Relaxed structures from a DFT study of a free-standing (011) film of 4 cation layers cut from polar orthorhombic (Pca21) HfO2; polar axis c, with 3 H2O taken up on each face and 1 × (H⁺ taken off on the positive face and H⁺ added on the negative face) per 37 Å² cell

They can include metastable forms, forms that only their symmetry keeps from distorting, and reference structures, such as a clean host or a free molecule. Many lattices were held, and may come from another functional. Learned potentials proposed many of the starting structures, and made any amorphous part.

A film (12 H, 8 Hf and 22 O atoms), relaxed in r2SCAN+rVV10:
42
Lattice="5.2247 0 0 0 7.1084 0 0 0 24.7" pbc="T T F"
H 5.223 3.432 6.991
O 0.061 4.02 7.747
H 4.407 5.511 7.71
H 1.339 5.818 7.729
O 4.167 6.428 7.994
H 3.149 6.567 8.03
O 1.636 6.636 8.155
H 2.793 4.355 8.963
O 4.045 1.658 9.363
Hf 0.215 0.128 9.541
O 1.377 1.884 9.586
Hf 0 3.337 9.69
O 3.242 4.277 9.811
O 0.673 5.177 10.246
O 3.906 6.883 11.05
Hf 2.82 1.706 11.09
O 1.316 0.17 11.413
Hf 2.371 5.379 11.407
O 4.541 2.756 11.612
O 1.872 3.357 11.966
O 3.885 5.146 12.91
Hf 5.007 7.035 12.93
O 3.253 0.964 13.191
Hf 0.171 3.553 13.274
O 1.274 5.483 13.265
O 0.667 1.533 13.808
O 3.88 3.282 14.644
Hf 2.817 5.088 14.721
Hf 2.432 1.785 14.846
O 1.417 3.613 15.008
O 4.511 6.398 14.99
H 0.088 6.512 15.531
O 1.902 6.849 15.617
H 0.363 3.221 16.436
H 2.176 6.951 16.539
O 2.758 1.958 16.89
O 3.094 4.637 16.925
H 2.832 3.668 16.99
H 3.682 1.987 17.196
H 4.011 4.603 17.243
O 0.103 2.985 17.352
H 0.927 2.621 17.709

A film (12 H, 8 Hf and 22 O atoms), relaxed in r2SCAN+rVV10:
42
Lattice="5.2247 0 0 0 7.1084 0 0 0 24.6" pbc="T T F"
H 0.275 3.367 7.008
H 4.428 5.607 7.517
H 1.272 5.614 7.615
O 0.268 4.002 7.728
O 1.506 6.554 7.798
H 2.523 6.592 7.826
O 4.05 6.336 8.039
H 3.461 5.006 9.002
O 4.067 1.705 9.286
Hf 0.137 0.112 9.397
O 1.396 1.785 9.409
Hf 0.115 3.338 9.678
O 3.369 4.365 9.748
O 0.725 5.253 10.072
Hf 2.807 1.681 10.946
O 3.899 6.894 10.941
O 1.299 0.179 11.321
Hf 2.371 5.39 11.282
O 4.489 2.734 11.552
O 1.755 3.362 11.665
O 3.877 5.137 12.805
Hf 5.008 7.034 12.819
O 3.245 0.947 13.099
Hf 0.154 3.541 13.175
O 1.269 5.452 13.152
O 0.673 1.53 13.705
O 3.876 3.275 14.54
Hf 2.814 5.087 14.612
Hf 2.434 1.765 14.75
O 1.425 3.598 14.89
O 4.511 6.392 14.886
H 0.087 6.501 15.43
O 1.896 6.837 15.523
H 0.361 3.206 16.328
H 2.169 6.93 16.446
O 2.765 1.952 16.793
O 3.094 4.629 16.817
H 2.841 3.657 16.883
H 3.687 1.976 17.102
H 4.011 4.606 17.136
O 0.113 2.968 17.246
H 0.943 2.606 17.592

A film (12 H, 8 Hf and 22 O atoms), relaxed in r2SCAN+rVV10:
42
Lattice="5.2247 0 0 0 7.1084 0 0 0 24.8" pbc="T T F"
H 5.016 3.325 6.994
H 4.723 5.394 7.736
O 5.185 3.87 7.764
O 4.428 6.32 8
H 3.427 6.345 8.107
H 2.331 0.585 8.419
O 1.949 6.81 8.541
H 2.759 4.463 9.043
O 4.023 1.604 9.442
Hf 0.243 0.105 9.663
O 1.35 1.927 9.734
Hf 5.17 3.342 9.727
O 3.224 4.301 9.871
O 0.689 5.155 10.288
Hf 2.817 1.694 11.207
O 3.929 6.87 11.167
O 1.321 0.148 11.528
Hf 2.377 5.368 11.491
O 4.535 2.771 11.673
O 1.895 3.354 12.09
O 3.879 5.137 13.006
Hf 5.007 7.018 13.04
O 3.257 0.967 13.286
Hf 0.169 3.541 13.355
O 1.265 5.468 13.355
O 0.665 1.53 13.894
O 3.879 3.274 14.737
Hf 2.81 5.075 14.812
Hf 2.428 1.784 14.941
O 1.409 3.605 15.104
O 4.504 6.388 15.092
H 0.082 6.496 15.632
O 1.897 6.842 15.703
H 0.36 3.21 16.533
H 2.175 6.944 16.625
O 2.755 1.948 16.984
O 3.089 4.63 17.017
H 2.827 3.661 17.086
H 3.679 1.978 17.289
H 4.006 4.597 17.334
O 0.099 2.973 17.448
H 0.922 2.609 17.806
